crystal  symmetry  case  theory  remark  result
tetragonal nickel hafnium germanide Ni₂HfGe₂  #129  -  HSE06  -  computed E_gap 0.0 eV
monoclinic Zr₂Zn₂AgCu₃Se₈  #5  -  PET-OMat-S (machine-learned potential)  -  E_f -0.6 eV per atom
monoclinic magnesium copper indium telluride MgCuInTe₃  #8  (0 1 0) slab, 8.9 Å film  PBEsol  -  ionization potential (IP) 5.0 eV
monoclinic sodium manganese oxide NaMn₃O₆  #12  -  PBEsol  without LO-TO splitting  highest-frequency Γ mode without LO–TO splitting 640 cm⁻¹
HfTa3C2  P63/mmc  neutral O interstitial, 48-atom cell, from the pure elements  SOGGA  doubtful: it includes the strain energy of another functional's geometry  formation enthalpy -5.0 eV
LaS2  Pnma  Se substituting for S (site 2 of 3), 1 in 32  DD-r2SCANH  -  computed maximum bandgap in the neighbourhood of the Fermi energy 1.448 eV; computed ε(lowest unoccupied) − ε(highest occupied) 1.448 eV
tetragonal Sr-La-Mg compound SrLa₄Mg  #123  -  HSE06  -  DOS within ~0.4 eV of E_F 1.086 states/eV per atom
monoclinic Zr-Ti-Ga compound Zr₂TiGa₂  #12  Ta_Ti, 1 in 7  vdW-DF-cx  -  DOS within ~0.4 eV of E_F 0.938 states/eV per atom
Pd4Cu5  I4/mmm  -  WC  -  cell volume per atom 13 A^3/atom
rhombohedral niobium tin sulfide NbSn₂S₆  #148  -  r²SCAN  -  DOS within ~0.2 eV of E_F 0.253 states/eV per atom
Y3ScIn2N6  Pmmm  -  HSE06  -  computed E_gap 1.7 eV
Au-Ga compound AuGa  -  (101̄0)-oriented film, about 10 Å thick, with Pb for the outermost Ga  PBEsol  doubtful  DOS within ~0.2 eV of E_F 0.388 states/eV per atom
rock-salt SnSe  Fm-3m  Nb substituting for Sn, 25% Nb  r²SCAN  -  lattice parameter a 5.897 angstrom; average distance from the impurity site to the 6 nearest atoms 2.949 angstrom; relative change in volume per atom -5.758 %
trigonal Ni-Au-Ag-In compound NiAuAgIn₂  #156  neutral Agᵢ, 30-atom cell  r2SCAN+SOC  -  DOS within ~0.4 eV of E_F 0.474 states/eV per atom
tetragonal barium thorium sulfide Ba₂ThS₆  #137  (1 0 0) slab, 10.9 Å film  r²SCAN  -  ionization potential (IP) 4.5 eV
rhombohedral Zn-Al-Ga compound Zn₃Al₃Ga₂  #166  -  HSE06  doubtful: it relaxed to a cell whose proportions differ from the given one's by over 8%  computed E_gap 0.0 eV
Ba5InAl5  P-6m2  Sn substituting for Al (4-fold site), 1 in 15  MACE-MPA-0 (machine-learned potential)  -  substitution energy E_sub -0.4 eV
L12 TiAl3  Pm-3m  Au substituting for Al, 1 in 24  PBEsol  -  substitution energy E_sub -1.1 eV
orthorhombic Cu₃Sr₂S₂O₃  #44  -  LDA  -  cell volume per atom 15 A^3/atom
tetragonal zircon BiVO4  I41/amd  Er substituting for Bi, 1 in 6  PBEsol  -  lattice parameter a 7.269 angstrom; unit-cell edge length c 6.372 angstrom; average distance from the impurity site to the 8 nearest atoms 2.372 angstrom; relative change in volume per atom -1.463 %
orthorhombic hafnium aluminum silicide Hf₂AlSi₂  #71  (1 0 0) slab, 3.8 Å film  LDA  doubtful: the cells may differ in a second way, such as a distortion that only some of them made, so their differences needn't come from the stated change  E_vac − E_F 4.6 eV
orthorhombic Ga₂InNAs₂  #44  Si_Ga (next to 4 As), 10% Si  HSE06  -  DOS within ~0.4 eV of E_F 0.110 states/eV per atom
monoclinic indium gallium aluminum phosphide InGa₃Al₂P₆  #5  (1 0 0) slab, 11.7 Å film  BEEF-vdW  doubtful: it includes the strain energy of another functional's geometry  surface energy 0.9 J/m²
hexagonal tantalum molybdenum gallium carbide TaMo₇Ga₄C₄  #187  middle pair  HSE12s  doubtful: it includes the strain energy of another functional's geometry  pair interaction energy (negative = attractive) -0.088 eV